r2SCAN gives monoclinic ordered CsSn0.5Ge0.5FBr2 in Pm, #6 (remark: doubtful: the cell and its end members may not have kept one structure) an energy of mixing from CsSnFBr2 and CsGeFBr2 in the P21/m structure of 1.507 meV/atom.